{"compound": "1L CdCl₂ on 1L GaSe with parallel alignment and AbbA-CaB stacking order", "system": "site letters run upward, cations lowercase and anions uppercase, layers constrained to equal in-plane lattice constants", "method": "rev-vdW-DF2", "remark": "not checked against measurements", "valence band edge referenced to the upper vacuum level [eV]": -5.928, "CBM energy referenced to the top-surface vacuum level [eV]": -4.367}
{"compound": "Zn replacing Si at the (131) twin boundary of C54-type TiSi₂", "system": "1.37 nm⁻² solute, setting a < b < c", "method": "PBEsol + Landauer transport", "remark": "the same calculation in r2SCAN missed its lab check on pure metals' clean boundaries; may not be converged", "added area-specific resistance vs. the undoped boundary [fΩ m²]": -0.1, "area-normalized resistance [fΩ m²]": 1.82, "average probability of electron reflection [%]": 53.1, "specific Landauer conductance (per unit area) [×10¹⁵ S/m²]": 0.2917}
{"compound": "diamond cubic Si", "space_group": "Fd-3m", "system": "Au on Si's site next to Te on Si's site, charge 0, spin 1/2, about Cs symmetry, nucleus: Si with 4 Si at 2.32 to 2.36 Å, 3.84 Å from the atom with the most spin, mean of 2 alike", "method": "DD-PBE0 on HSE06 geometries", "remark": "the isotropic part lacks core polarization", "isotropic hyperfine constant a(²⁹Si) [MHz]": -18.3, "anisotropic ²⁹Si hyperfine constant b (A∥ = a + 2b) [MHz]": -2.64}
{"compound": "TaCl₅ on CH₃-covered, Si-terminated TaSi₂(101̄2) (CH₃ coverage 6.5 nm⁻²)", "system": "in-plane cell area 1.53 nm²", "method": "optB88-vdW//rev-vdW-DF2", "remark": "a rough estimate, and no saddle; the path's top lies elsewhere", "energy cost of forcing the molecule through the layer, with respect to the gas [eV]": 0.25}
{"compound": "Ti(CH₃)Cl₃* → Ti(CH₃)Cl₂* + Cl* on H-precovered, Al-terminated Al₃Ti(110) (17.1 H/nm²)", "system": "in-plane cell area 1.4 nm²", "method": "harmonic transition-state theory on rev-vdW-DF2", "remark": "this method missed its lab check on clean surfaces' barriers; the search may have missed a lower arrangement of the layer; any barrier to entering the layer is left out; may be too fast, as any rise to the separated fragments isn't counted", "log10 of the reactive sticking coefficient at 300 °C, neglecting site blocking by the layer": 0.0}
{"compound": "bare amorphous HfO2", "system": "surface Hf atom (bonded to 5 O, and to O of the adsorbate; 1.7 Å below the adsorbate-free surface's top heavy atom) beside intact adsorbed MeOH, coverage 0.84 per nm²", "method": "HSE06 ΔSCF on r2SCAN+rVV10 geometries", "remark": "its lab check passed, but had no case like this; one small patch, and a learned potential made the glass; its calibration, in a metal, may not carry over; at best metastable, as a reacted form is lower; less sure for a transition metal in a compound", "BE(Hf 4f7/2) relative to E_vac of the surface prior to adsorption (single-line experimental calibration) [eV]": 22.35}
{"compound": "third transition state in the aqueous cleavage of the Si-O bond of SiF3-OSi(NH2)3 (a cluster model of silicon oxynitride) by H3PO4", "system": "3 further explicit waters, etchant at 1 mol/L, associative path; at this point: 2 H transfers", "method": "B3LYP-D4/C-PCM", "d(Si–O) for the bond to the leaving group [angstrom]": 1.786, "abs(ν_imag) [1/cm]": 374}
{"compound": "CNH* on Al-terminated Ni₂Al₃(101̄1)", "method": "r2SCAN+rVV10//rev-vdW-DF2", "remark": "the same calculation in rev-vdW-DF2 missed its lab check", "formation energy (gas-phase references: CH₄, NH₃, H₂) [eV]": 1.52}
{"compound": "gas-phase ligand exchange YCp3 + AlH3 → YHCp2 + AlH2Cp", "method": "collision-limit rate theory on ωB97M-V//ωB97X-D3(BJ)", "remark": "not checked against measurements; no saddle was found, and the real rate may be far lower", "log10 of an upper bound on the fraction of collisions that lead to reaction at 100 °C in the high-pressure limit": -9.9, "log10 of an upper bound on the fraction of collisions that lead to reaction at 200 °C in the high-pressure limit": -7.0, "log10 of an upper bound on the fraction of collisions that lead to reaction at 300 °C in the high-pressure limit": -5.1, "log10 of an upper bound on the fraction of collisions that lead to reaction at 400 °C in the high-pressure limit": -3.8}
{"compound": "rutile TiO2 with 4 Sb for Ti and 1 Ti vacancy in 16 formula units", "system": "lowest arrangement found, stress-free, space group C2/m, the ideal rutile cell's axes a ≤ b, single domain at 0 K and fixed strain", "method": "r2SCAN+rVV10 with PBEsol's Born charges and ε∞", "remark": "this method missed its lab check; the rutile cell can't hold a distortion that may lower it; functionals disagree over twofold along one direction; undoped rutile TiO2 comes out much too soft", "static relative permittivity ε_r (lowest principal value)": 57.0, "middle eigenvalue of the static dielectric tensor": 60.4, "ε_static (largest eigenvalue)": 127}
{"compound": "ceria (CeO₂)", "space_group": "Fm3̄m", "system": "scandium dopant on a cerium site (ScCe), spin magnetic moments of 1 and 0 μB in charge states 0 and -1, respectively", "method": "HISS", "remark": "the carrier changes its orbital on the way; such barriers missed their lab check, and real ones can be far lower", "classical barrier for electron capture at charge state 0 (configuration-coordinate diagram) [eV]": 0.33, "activation barrier for capture of an electron at charge 0, Marcus model [eV]": 0.45, "Marcus barrier for hole capture in charge state -1 [eV]": 0.01}
{"compound": "rutile GeO₂ (P42/mnm) doped with Zr on 2.08% of the Ge sites (7.5×10²⁰ cm⁻³)", "system": "neutral dopants in a periodic supercell, undoped r2SCAN lattice parameters, without SOC", "method": "LAK on r2SCAN geometries", "remark": "not checked against measurements", "rms electron–impurity matrix element times supercell volume at momentum transfer 0.62 Å⁻¹, 1.07 eV from the band edge [eV Å³]": 12}
{"compound": "amorphous multicomponent oxide with In, Ga and Zn cations in a mole ratio of 4:2:3", "system": "O atom (bonded to 1 In and 2 Ga; 3.34 Å from the defect) at an O vacancy holding one H (charge -1; as H on metal; the missing O was bonded to 2 In and 2 Zn; nearest metals In at 1.7 Å, In at 2.1 Å, Zn at 2.3 Å, Zn at 2.3 Å and In at 3.2 Å)", "method": "LAK on r2SCAN geometries", "remark": "such values missed their lab check; a learned potential made the glass; metals trap two of the electrons, and in HSE06 such forms are almost never as stable as charge +1", "¹⁷O quadrupolar coupling constant C_Q [MHz]": 4.78}
{"compound": "baddeleyite (ZrO₂)", "system": "fluorine–magnesium defect pair (FO–MgZr), most favourable atomic arrangement for each defect charge", "method": "DD-r2SCAN", "remark": "not checked against measurements", "relaxation volume for q = -1, E_F at the VBM [Å^3]": 1.1, "relaxation volume of the defect with charge -1, electron chemical potential at the CBM [Å^3]": 0.7, "linear strain dependence of the formation energy under in-plane biaxial tension on (001), defect charge -1, Fermi level pinned at the valence band edge [meV/%]": 13, "slope of defect formation energy vs. tensile strain, uniaxial stress along [100], charge -1, Fermi level at the valence band edge [meV/%]": -50}
{"compound": "amorphous Ga-Zn-O with Ga:Zn = 1:1", "system": "O atom (bonded to 2 Ga and 1 Zn; 3.55 Å from the defect) at an O vacancy (charge 0; the missing O was bonded to 1 Ga and 3 Zn; nearest metals Zn at 1.5 Å, Zn at 1.6 Å, Zn at 1.9 Å, Ga at 1.9 Å and Zn at 3.7 Å)", "method": "LAK on r2SCAN geometries", "remark": "such values missed their lab check; a learned potential made the glass; the sign means little, as η is near 1", "¹⁷O quadrupolar coupling constant C_Q [MHz]": -4.22}
{"compound": "AlMe2(OiPr) adsorbed on a free monolayer of WSe2", "system": "coverage 0.66 per nm², intact", "method": "rev-vdW-DF2//r2SCAN+rVV10", "remark": "not checked against measurements; counts from the monomer, though the vapour can be largely dimers", "adsorbate binding energy E_b (more negative = stronger binding) [eV]": -0.60}
{"compound": "Al1 Rh1", "space_group": "Pm3̄m", "system": "vacancy-mediated scandium diffusion, substituting for Rh, as a complex with a vacant Rh site", "method": "optB86b-vdW on r2SCAN geometries", "remark": "the same calculation in r2SCAN missed its lab check; may not be converged with the cell's size; an upper bound", "activation energy for diffusion with a frozen-in vacancy concentration [eV]": 3.30}
{"compound": "initially bare bixbyite Y2O3(111), after replacing 3.1 O per nm² by 2 Br each", "system": "reaction O(surface) + 2 HBr(g) → 2 Br(surface) + H2O(g), 1.94 nm² cell", "method": "r2SCAN+rVV10", "remark": "not checked against measurements; a rebuilt layer, which a real surface needn't reach", "cumulative average reaction energy up to this coverage, starting from zero [eV]": -3.26, "mean reaction energy between 1.5 nm⁻² and this coverage [eV]": -2.64}
{"compound": "(Ca, Sn)-codoped AlN in the rocksalt structure (4.17% and 4.17% of cation sites, respectively)", "system": "fully relaxed, single Al₄₄Ca₂Sn₂N₄₈ SQS", "method": "PBEsol", "remark": "not checked against measurements", "a-axis length [angstrom]": 4.112}
{"compound": "Ga1 N1", "space_group": "P6₃mc", "system": "interstitial N atom at an edge-type threading dislocation (a-type), Burgers vector 1/3⟨11-20⟩, line along [0001], glide plane (1-100), core structure: 8 ring, one defect per 10.4 Å of line", "method": "r2SCAN", "distance of the lowest-energy site from the dislocation core centre, charge state 0 [angstrom]": 1.4, "excess Voronoi volume of its most stable site in the clean dislocation core, for charge state 0 [%]": 7.9}
{"compound": "silicon oxidation by aqueous H₂O₂ in the cluster approximation (Si-Si bond of SiF₃-SiH₂OH)", "system": "stepwise oxidation mechanism, 3 additional explicit waters, etchant concentration 1 mol/L", "method": "LC-ωPBE-D3(BJ)/SMD//B3LYP-D4", "remark": "this method missed its lab check", "Gibbs free energy barrier at 25 °C (largest rise from the reactants or any preceding minimum) [kJ/mol]": 68.2, "log10 of the reaction rate per bond in 1/s from the Eyring equation at 25 °C with 1 M etchant": 0.8}
{"compound": "GaAs(110) (clean surface)", "system": "surface Ga atom (bonded to 3 As, and to N of the adsorbate; 0.2 Å below the adsorbate-free surface's top heavy atom) beside intact adsorbed SiMe3(NHSiMe3), adsorption density 0.74 nm⁻²", "method": "r2SCAN ΔSCF on r2SCAN+rVV10 geometries", "remark": "its lab check passed, but had no case like this", "Ga 2p3/2 BE shift from the substrate signal [eV]": 0.19, "initial-state term of ΔE_B(Ga 2p3/2) relative to the substrate line [eV]": -0.09, "Ga 2p3/2 core-level shift from the substrate line (final-state part only) [eV]": 0.28}
{"compound": "BH₃* decomposition to BH₂* and H* on the (110) face of molybdenum carrying 2.3 acetylacetonate groups per square nanometer", "system": "1.75 nm² cell, acac: acetylacetonate", "method": "optB88-vdW//rev-vdW-DF2", "remark": "the same calculation in rev-vdW-DF2 missed its lab check on clean surfaces' barriers; the layer has a lower arrangement that the search missed; the barrier may be too high, as the path starts above the reactants' lowest state; any barrier to entering the layer is left out", "transition-state energy relative to the gas-phase reactant [eV]": -2.11}
{"compound": "polar o-HfO₂ (Pca21) with 12.5% Y on the cation sublattice in adjacent-site clusters and 3.12% compensating vacancies on the O sublattice", "system": "homogeneous switching, Pca2_1 → Pbcm → Pca2_1 with O crossing the cation planes, stress-free Hf₂₈Y₄O₆₂ cell", "method": "LDA", "remark": "not checked against measurements", "energy barrier to polarisation reversal, ΔE_b [meV per formula unit]": 176.8, "E_reversed − E_initial (dopants fixed in place) [meV per formula unit]": 13.3, "switched charge density along c divided by two (P_s) [μC cm⁻²]": 71.9}